Computed values

Crystal, Symmetry, System, Functional, Remark, Result, experimental value
Mg2Ti3O8, Pmn21, -, r²SCANh, -, mean atomic volume 10.8 A^3/atom, -
Hg2NbSbO6, C2, -, "an independent-particle absorption spectrum (r²SCAN, shifted to HSE06's gap)", -, computed offset of the absorption edge above Eg 0.16 eV; optical anisotropy Δn (589 nm) 0.392; refractive index at 589 nm 2.15, -
CaLa2Ga4As4O2, P-3m1, -, hybrid DFT (HSE06), -, computed electronic band gap 1.10 eV, -
InAl2Sb3, Cmc21, (100) surface, r²SCAN+rVV10, -, surface energy per unit area 0.60 J m⁻², -
ZrNb2, P-3m1, spin-orbit: if heavy, r²SCAN with the coupling to phonons, -, Sommerfeld constant from r2SCAN with any spin-orbit coupling correction included 23.56 mJ/(mol K²), -
AgBiTe3, R-3m, -, r²SCAN+D4, -, total magnetic moment per atom 0.00 Bohr magnetons per atom, -
cubic Na2MoO4, -, (100) face, DFT (r2SCAN), -, ionisation energy 6.70 eV, -
LaTa7O19, P-6c2, -, "an independent-particle absorption spectrum (r²SCAN, shifted to HSE06's gap)", -, computed offset of the absorption edge above Eg 0.27 eV; optical anisotropy Δn (589 nm) 0.076; refractive index at 589 nm 2.22, -
SnGeTe2, R3m, "temperature: 600, bands: hse06, carriers: electrons, doping: 19", r²SCAN's bands fitted to HSE06's (with spin-orbit coupling), -, HSE06+SOC band gap of the bands used 0.40 eV, -
RePt2, P-3m1, -, DFT (LDA), -, computed electronic band gap 0.00 eV, -
β-In2Se3, R-3m, -, optB86b-vdW, -, formation energy per atom -0.49 eV atom⁻¹, In2Se3 (hexagonal): formation enthalpy -343 kJ/mol
NdGd3Ge4O14, R-3m, temperature: 300, Boltzmann equation in r²SCAN, -, average phonon linewidth-to-frequency ratio at room temperature from the Boltzmann transport equation with r2SCAN 2.46 %; fractional contribution of intermode tunnelling to κph at room temperature from the phonon Boltzmann equation in r2SCAN 13.66 %, -
ZnGa2SnAs4, I-4, (121) surface, DFT (r2SCAN), -, surface energy per unit area 0.73 J m⁻², -
AlTi2O4, Fd-3m, -, "r²SCAN, for the best-conducting or the mean polarisation", above a zero of ε1 at 0.37 eV that is too damped to count, first plasmon energy Ep (best-conducting or mean polarisation) 2.58 eV, -
K2Ba4Zn5Sn29, R3m, -, r²SCAN+rVV10, -, computed electronic band gap 0.00 eV, -
TlBiTe2, R-3m, -, r²SCAN+rVV10, -, compression modulus 35 GPa, -
Cs2MgTe2, Cmc21, -, r²SCAN+rVV10, -, ε(0) 7.7, -
Zn3BeSe4, I-42m, -, r²SCAN+rVV10, -, formation energy per atom -0.85 eV atom⁻¹, -
MgSc3CrZr3N8, P2/m, -, DFT (r2SCAN), -, mean atomic volume 11.2 A^3/atom, -
SiB4O8, C2, -, DD-r²SCANH, -, computed electronic band gap 11.80 eV, -
Be4Sn2O7, P63mc, -, DFT (r2SCAN), -, mean atomic volume 9.3 A^3/atom, -
Ba2GeAs2P2, I212121, "temperature: 600, bands: hse06, carriers: electrons, doping: 19", perturbation theory (r²SCAN), -, high-frequency dielectric constant ε∞ used in the AMSET calculation 9.9, -
KAl2GeAs, P2/m, (201) surface, r²SCAN+rVV10, -, surface energy per unit area 0.57 J m⁻², -
Cs3CuO3, C2/m, -, r²SCAN+U, -, ρ_calc 5.36 g cm⁻³; E_compound − E_competing phases 61 meV per atom, -